Computed values

- MgMnTe2 (P-3m1): r²SCAN+rVV10 maximum local magnetic moment 4.45 μB, μ0M 0.00 T, energy advantage of parallel spin alignment over the best alternative arrangement -15 meV per magnetic atom
- KNiO2 (C2/m): r²SCAN+U (remark: the magnetic order is undecided) maximum local magnetic moment 0.83 μB, μ0M 0.17 T, energy advantage of parallel spin alignment over the best alternative arrangement 0.0 meV per magnetic atom
- MnRuSb (P4/nmm): r²SCAN maximum local magnetic moment 4.03 μB, μ0M 0.89 T, spin polarization ratio at the Fermi energy (absolute value) 18 %, energy advantage of parallel spin alignment over the best alternative arrangement 38.8 meV per magnetic atom
- technetium(III) chloride (R-3c): r²SCAN maximum local magnetic moment 1.42 μB, μ0M 0.00 T, spin polarization ratio at the Fermi energy (absolute value) 0.0 %, energy advantage of parallel spin alignment over the best alternative arrangement -39 meV per magnetic atom
- Cu2MnGeTe4 (I-4): r²SCAN maximum local magnetic moment 4.30 μB, μ0M 0.00 T, energy advantage of parallel spin alignment over the best alternative arrangement -14 meV per magnetic atom
- OsO2F (P212121): r²SCAN+rVV10 maximum local magnetic moment 0.72 μB, μ0M 0.00 T, energy advantage of parallel spin alignment over the best alternative arrangement -78 meV per magnetic atom
- Ba2TiWO6 (Fm-3m): r²SCAN maximum local magnetic moment 0.12 μB, μ0M 0.04 T, spin polarization ratio at the Fermi energy (absolute value) 10 %
- Li3Mn2SnAs (Imma): r²SCAN maximum local magnetic moment 4.02 μB, μ0M 0.00 T, energy advantage of parallel spin alignment over the best alternative arrangement -296 meV per magnetic atom
- Cs2TlRuF6 (Fm-3m): r²SCAN maximum local magnetic moment 0.64 μB, μ0M 0.06 T, energy advantage of parallel spin alignment over the best alternative arrangement 0.0 meV per magnetic atom
- NiMn2Cl6 (Pnnm): r²SCAN+U maximum local magnetic moment 4.49 μB
- SrMn2Sb2 (P-3m1): r²SCAN+rVV10 maximum local magnetic moment 4.24 μB, μ0M 0.00 T
- Na2MnP (Cmcm): r²SCAN maximum local magnetic moment 3.73 μB, μ0M 0.00 T, spin polarization ratio at the Fermi energy (absolute value) 0.0 %, energy advantage of parallel spin alignment over the best alternative arrangement -505 meV per magnetic atom
- CaCrF5 (C2/c): r²SCAN+U maximum local magnetic moment 2.37 μB, μ0M 0.00 T, energy advantage of parallel spin alignment over the best alternative arrangement -2 meV per magnetic atom
- ScCrS3 (R-3): r²SCAN (remark: the magnetic order is undecided) maximum local magnetic moment 2.75 μB, μ0M 0.37 T, energy advantage of parallel spin alignment over the best alternative arrangement 0.0 meV per magnetic atom
- L12 NbCo3 (Pm-3m): r²SCAN maximum local magnetic moment 0.85 μB, μ0M 0.44 T, spin polarization ratio at the Fermi energy (absolute value) 91 % [measured: NbCo3 (C15, Fd-3m): saturation moment per atom 0.128 μB]
- BaSrFe2O6 (R-3m): PBE+U maximum local magnetic moment 3.54 μB, μ0M 0.45 T, spin polarization ratio at the Fermi energy (absolute value) 100 %, energy advantage of parallel spin alignment over the best alternative arrangement -32 meV per magnetic atom